| Compound | Symmetry | Method | 4p orbital population per Ga atom (occupied states) | Ga 4p-band center vs. E_F (occupied states) [eV] |
|---|---|---|---|---|
| tetragonal Mn2TiGa | #123 | DFT (r2SCAN) | 2.7 | -3.28 |